First-principles data

ZrC in Fm-3m, Li migration by the vacancy mechanism, on Zr's site, paired with a vacancy of Zr | r2SCAN meta-GGA (remark: not checked against measurements; activation energies built on it missed their lab check) | migration barrier in all three dimensions: 4.78 eV | peak energy of the highest impurity–vacancy exchange step, measured from the most strongly bound impurity–vacancy pair: 4.14 eV
V2AlC in P63/mmc, In migration by the vacancy mechanism, on Al's site, paired with a vacancy of Al | r2SCAN meta-GGA (remark: not checked against measurements; activation energies built on it missed their lab check) | Em in the (001) plane: 0.83 eV | peak energy of the highest impurity–vacancy exchange step, measured from the most strongly bound impurity–vacancy pair: 0.64 eV
Al₃Ru₂ in No. 139, vacancy-mediated rhenium diffusion, on Ru's site, paired with a vacancy of Ru | r2SCAN meta-GGA (remark: not checked against measurements; activation energies built on it missed their lab check) | Em in the (001) plane: 3.13 eV | upper limit on the migration energy for diffusion in all three dimensions: 6.62 eV | peak energy of the highest impurity–vacancy exchange step, measured from the most strongly bound impurity–vacancy pair: 3.13 eV
diffusion of the pair of substitutional S and a vacancy on Rh sites along the Σ5 (310)[001] symmetric tilt grain boundary in CsCl-type RhAl | RPBE (remark: not checked against measurements) | migration energy barrier in the [001] direction: 1.81 eV
ZrB2 in P6/mmm, Cr migration by the vacancy mechanism, on Zr's site, paired with a vacancy of Zr | PBEsol on r²SCAN geometries (remark: not checked against measurements; activation energies built on it missed their lab check) | Em in the (001) plane: 5.43 eV | upper limit on the migration energy for diffusion in all three dimensions: 8.30 eV | peak energy of the highest impurity–vacancy exchange step, measured from the most strongly bound impurity–vacancy pair: 3.90 eV
TiB2 in P6/mmm, Os migration by the vacancy mechanism, on Ti's site, paired with a vacancy of Ti | optB86b-vdW on r²SCAN geometries (remark: not checked against measurements; activation energies built on it missed their lab check) | Em in the (001) plane: 5.83 eV | upper limit on the migration energy for diffusion in all three dimensions: 8.95 eV | peak energy of the highest impurity–vacancy exchange step, measured from the most strongly bound impurity–vacancy pair: 5.83 eV
surface Si vacancy on C11b WSi₂(110) with Si/W termination, ideal cut | RPBE (remark: the same calculation in r2SCAN missed its lab check on pure metals' adatoms; this ideal face wouldn't be stable in equilibrium) | activation energy for migration along [1̄10]: 0.60 eV | migration energy perpendicular to [1̄10]: 0.60 eV
NbAl3 in I4/mmm, Ni migration by the vacancy mechanism, on Al's site, paired with a vacancy of Al | RPBE on r²SCAN geometries (remark: not checked against measurements; activation energies built on it missed their lab check) | Em in the (001) plane: 1.68 eV | upper limit on the migration energy for diffusion in all three dimensions: 1.73 eV | peak energy of the highest impurity–vacancy exchange step, measured from the most strongly bound impurity–vacancy pair: 1.68 eV
Ni2Al3 in P-3m1, K migration by the vacancy mechanism, on Al's site, paired with a vacancy of Al | r2SCAN meta-GGA (remark: not checked against measurements; an upper bound; activation energies built on it missed their lab check) | Em in the (001) plane: 3.70 eV | upper limit on the migration energy for diffusion in all three dimensions: 4.37 eV
diffusion of the pair of substitutional Cl and a vacancy on Al sites along the (112)[1-10] symmetric tilt grain boundary in θ-CuAl2 | r2SCAN meta-GGA (remark: not checked against measurements; a path might leave an antisite behind; a lower path may exist) | migration energy barrier in the [11̄0] direction: 1.64 eV | migration energy barrier in the [111̄] direction: 1.46 eV | lowest-direction migration energy relative to bulk: 0.24 eV | migration barrier in the easiest direction minus the bulk's, plus the segregation energy: -0.75 eV
tantalum in No. 229, migration of the Ti_Ta–V_Ta pair, path: the lowest for long-range travel | r2SCAN meta-GGA | activation barrier for hopping: 0.83 eV
diffusion of the interstitial H along the coincidence interface of Al3Sc(111) with N-terminated wurtzite AlN(000-1), matched at 4:13 surface cells, rotated by 13.9°, AlN strained by 3.2% and 3.2% | RPBE (remark: the same calculation in r2SCAN missed its lab check; an idealized interface) | migration energy barrier in the [101̄] direction: 0.63 eV | migration energy barrier in the [1̄21̄] direction: 0.63 eV | lowest-direction migration energy relative to bulk: 0.48 eV | migration barrier in the easiest direction minus the bulk's, plus the segregation energy: -0.44 eV
Ta₄N₃ in No. 139, beryllium hopping between interstitial positions, vacancy-ordered rock-salt structure | optB86b-vdW on r²SCAN geometries (remark: not checked against measurements; a lower path may be missing) | Em in the (001) plane: 4.31 eV | upper limit on the migration energy for diffusion in all three dimensions: 4.70 eV | formation energy of the highest transition state for Be migration, referenced to bulk Be: 5.58 eV
bixbyite yttrium oxide, platinum hopping between interstitial positions, path: the lowest for long-range travel, charge +2 | r2SCAN meta-GGA (remark: not checked against measurements) | activation barrier for hopping: 1.44 eV
Ti2AlN in P63/mmc, Li migration by the interstitial mechanism | RPBE on r²SCAN geometries (remark: not checked against measurements; a structure wasn't relaxed in its final electronic state) | Em in the (001) plane: 0.50 eV | upper limit on the migration energy for diffusion in all three dimensions: 3.85 eV | formation energy of the highest transition state for Li migration, referenced to bulk Li: 2.39 eV
AlMo₃ in No. 223, vacancy-mediated zinc diffusion, on Mo's site, paired with a vacancy of Mo | optB86b-vdW on r²SCAN geometries (remark: not checked against measurements; an upper bound; activation energies built on it missed their lab check) | migration barrier in all three dimensions: 3.30 eV | peak energy of the highest impurity–vacancy exchange step, measured from the most strongly bound impurity–vacancy pair: 1.72 eV
diffusion of the interstitial B along the Σ11 (113)[1-10] symmetric tilt grain boundary in L12 Al3Sc | DFT (PBEsol) (remark: not checked against measurements) | migration energy barrier in the [11̄0] direction: 1.68 eV | migration energy barrier in the [332̄] direction: 2.43 eV | lowest-direction migration energy relative to bulk: 0.04 eV | migration barrier in the easiest direction minus the bulk's, plus the segregation energy: -1.44 eV
diffusion of the interstitial F along the Σ5 (310)[001] symmetric tilt grain boundary in CsCl-type IrAl | r2SCAN meta-GGA (remark: not checked against measurements) | migration energy barrier in the [001] direction: 0.74 eV | migration energy barrier in the [13̄0] direction: 3.67 eV | lowest-direction migration energy relative to bulk: 0.25 eV | migration barrier in the easiest direction minus the bulk's, plus the segregation energy: -3.59 eV
diffusion of the pair of substitutional Al and a vacancy on Ni sites along the (110) twin boundary in MnP-type NiSi | DFT (PBEsol) (remark: not checked against measurements; a path might leave an antisite behind) | migration energy barrier in the [001] direction: 2.21 eV | migration energy barrier in the [11̄0] direction: 2.21 eV | lowest-direction migration energy relative to bulk: 0.03 eV | migration barrier in the easiest direction minus the bulk's, plus the segregation energy: -0.98 eV
osmium in No. 194, vacancy-mediated potassium diffusion, on Os's site, paired with a vacancy of Os | RPBE on r²SCAN geometries (remark: not checked against measurements) | Em in the (001) plane: 3.11 eV | upper limit on the migration energy for diffusion in all three dimensions: 3.27 eV | peak energy of the highest impurity–vacancy exchange step, measured from the most strongly bound impurity–vacancy pair: 3.11 eV | solute–vacancy binding enthalpy at 0 K (positive when the pair is bound): 1.59 eV
NbSi2 in P6222, Ga migration by the interstitial mechanism | r2SCAN meta-GGA (remark: not checked against measurements) | diffusion barrier along [001]: 0.67 eV | migration barrier in all three dimensions: 0.70 eV | formation energy of the highest transition state for Ga migration, referenced to bulk Ga: 4.13 eV
dimolybdenum nitride in No. 141, platinum hopping between interstitial positions | PBEsol on r²SCAN geometries (remark: not checked against measurements; the host's order may not be its lowest; the perfect host can distort, which makes this less sure; a lower, disordered structure isn't counted) | migration barrier in all three dimensions: 2.45 eV | formation energy of the highest transition state for Pt migration, referenced to bulk Pt: 6.85 eV
trimolybdenum silicide in No. 223, manganese hopping between interstitial positions | optB86b-vdW on r²SCAN geometries (remark: not checked against measurements) | migration barrier in all three dimensions: 0.94 eV | formation energy of the highest transition state for Mn migration, referenced to bulk Mn: 5.71 eV
MoP in P-6m2, Bi migration by the vacancy mechanism, on Mo's site, paired with a vacancy of Mo | optB86b-vdW on r²SCAN geometries (remark: not checked against measurements; a structure wasn't relaxed in its final electronic state; a saddle isn't fully relaxed; an upper bound; activation energies built on it missed their lab check) | Em in the (001) plane: 3.97 eV | peak energy of the highest impurity–vacancy exchange step, measured from the most strongly bound impurity–vacancy pair: 1.36 eV
tantalum nitride in No. 187, iron hopping between interstitial positions | PBEsol on r²SCAN geometries (remark: not checked against measurements; a lower path may be missing) | Em in the (001) plane: 4.04 eV | upper limit on the migration energy for diffusion in all three dimensions: 4.17 eV | formation energy of the highest transition state for Fe migration, referenced to bulk Fe: 10.78 eV
diffusion of the interstitial H in bulk CoSi2 | DFT (PBEsol) (remark: the same calculation in r2SCAN missed its lab check) | barrier to migration: 0.30 eV
zirconium disilicide in No. 63, vacancy-mediated gold diffusion, on Zr's site, paired with a vacancy of Zr, axes c < a < b | optB86b-vdW on r²SCAN geometries (remark: not checked against measurements; activation energies built on it missed their lab check) | diffusion barrier along [100]: 3.53 eV | peak energy of the highest impurity–vacancy exchange step, measured from the most strongly bound impurity–vacancy pair: 3.53 eV
nickel monoaluminide in No. 221, vacancy-mediated vanadium diffusion, on Ni's site, paired with a vacancy of Ni | PBEsol on r²SCAN geometries (remark: not checked against measurements; an upper bound; activation energies built on it missed their lab check) | migration barrier in all three dimensions: 2.74 eV | peak energy of the highest impurity–vacancy exchange step, measured from the most strongly bound impurity–vacancy pair: 2.28 eV
molybdenum mononitride in No. 62, vacancy-mediated iridium diffusion, on Mo's site, paired with a vacancy of Mo, axes b < c < a | optB86b-vdW on r²SCAN geometries (remark: not checked against measurements; the perfect host can distort, which makes this less sure; activation energies built on it missed their lab check) | diffusion barrier along [010]: 3.07 eV | upper limit on the migration energy for diffusion in all three dimensions: 3.12 eV | peak energy of the highest impurity–vacancy exchange step, measured from the most strongly bound impurity–vacancy pair: 1.95 eV
titanium trialuminide in No. 139, vacancy-mediated ruthenium diffusion, starting from Ru on Al's site and a vacancy of Al, whose lowest pair has Ru moved to Ti's site | optB86b-vdW on r²SCAN geometries (remark: not checked against measurements; an upper bound; activation energies built on it missed their lab check) | Em in the (001) plane: 1.48 eV | upper limit on the migration energy for diffusion in all three dimensions: 2.06 eV | peak energy of the highest impurity–vacancy exchange step, measured from the most strongly bound impurity–vacancy pair: 1.43 eV
IrO2 in P42/mnm, Ge migration by the vacancy mechanism, on Ir's site, paired with a vacancy of Ir | PBEsol on r²SCAN geometries (remark: not checked against measurements; activation energies built on it missed their lab check) | diffusion barrier along [11̄0]: 4.70 eV | upper limit on the migration energy for diffusion in all three dimensions: 4.70 eV | peak energy of the highest impurity–vacancy exchange step, measured from the most strongly bound impurity–vacancy pair: 3.26 eV
TaC in Fm-3m, Os migration by the vacancy mechanism, on C's site, paired with a vacancy of C | optB86b-vdW on r²SCAN geometries (remark: not checked against measurements; activation energies built on it missed their lab check) | migration barrier in all three dimensions: 2.65 eV | peak energy of the highest impurity–vacancy exchange step, measured from the most strongly bound impurity–vacancy pair: 1.45 eV